{"compound": "BiSb₃Se₃Te₃", "space_group": "R3m", "method": "PBE+D3(BJ)", "V/N [Å³ per atom]": 29.2}
{"compound": "Sr₃Ti₄V₂O₁₅ (strontium titanium vanadium oxide)", "space_group": "P1", "method": "PBE+U", "formation energy [eV/atom]": -3.27}
{"compound": "Al₄TeSeS₂", "space_group": "P3m1", "system": "under an applied pressure of 3 GPa", "method": "r2SCAN+D3(BJ)", "direction-averaged hole mass mh (harmonic mean) [m0]": 0.306}
{"compound": "CaBi2O4", "space_group": "Fd-3m", "method": "CHGNet 0.3.0 (machine-learned potential)", "V/N [Å³ per atom]": 17.8}
{"compound": "In₃GaP₄ (indium gallium phosphide)", "space_group": "P-43m", "system": "in the unit cell of In₃GaAs₄", "method": "PBE", "bulk modulus [GPa]": 34}
{"compound": "Ge5Si3C2", "space_group": "R3m", "method": "PBEsol", "cell parameter a [Å]": 3.623, "unit-cell edge length c [Å]": 45.57, "theoretical density [g/cm3]": 4.533, "average nearest-neighbor distance ⟨dNN⟩ [Å]": 2.156, "shortest Si–X distance (X in the first shell) [Å]": 2.149, "d_max from Si to its first coordination shell [Å]": 2.399}
{"compound": "ilmenite-type manganese metastannate", "method": "mBJ", "magnetization M [Bohr magnetons per atom]": 0.00}
{"compound": "Mg3GaP", "space_group": "Pm-3m", "method": "PBEsol", "theoretical density [g/cm3]": 2.542, "average nearest-neighbor distance ⟨dNN⟩ [Å]": 2.621, "cell parameter a [Å]": 4.840, "average P-site bond length (6 nearest neighbors) [Å]": 2.420}
{"compound": "Be₃MgO₄ (beryllium magnesium oxide)", "space_group": "I-42m", "system": "biaxial ε∥ = -1.5%, (100) plane", "method": "PBE+D3(BJ)", "energy relative to the unstrained structure [meV per atom]": 3.156, "average in-plane stress (tensile positive) [GPa]": -4.338}
{"compound": "MnPtPdNi", "space_group": "Pmmm", "method": "r2SCAN", "N(E) within ~0.2 eV of EF [states/eV per atom]": 0.590, "average band velocity magnitude at EF [10⁵ m/s]": 4.380, "spin polarisation in the vicinity of the Fermi level [%]": -36.60, "highest spin moment of any atom [μ_B]": 4.000}
{"compound": "W2TiN3", "space_group": "P-6m2", "method": "r2SCAN", "theoretical density [g/cm3]": 12.58, "average nearest-neighbor distance ⟨dNN⟩ [Å]": 2.157, "cell parameter a [Å]": 2.872, "unit-cell edge length c [Å]": 8.452, "average Ti-site bond length (6 nearest neighbors) [Å]": 2.199}
{"compound": "Sr₂TiNbO₆ (strontium titanium niobium oxide)", "space_group": "I4/m", "method": "PBEsol", "remark": "doubtful: it includes the strain energy of another functional's geometry", "formation energy [eV/atom]": -3.13}
{"compound": "Zn4S2SeTe", "space_group": "P3m1", "method": "LDA", "remark": "without LO-TO splitting", "highest Γ-point phonon frequency [cm⁻¹]": 341}
{"compound": "MoWS₃Te", "space_group": "P2₁/m", "method": "LDA", "remark": "doubtful: it includes the strain energy of another functional's geometry", "formation energy [eV/atom]": -0.81}
{"compound": "Ag₆Cl₅I", "space_group": "Cmmm", "system": "in the unit cell of Na₆Cl₅I", "method": "PBEsol", "average nearest-neighbor distance ⟨dNN⟩ [Å]": 2.773, "average Ag-site bond length (6 nearest neighbors) [Å]": 2.889}
{"compound": "Rh5CoNiB3", "space_group": "Cm", "method": "PBE", "highest spin moment of any atom [μ_B]": 1.380}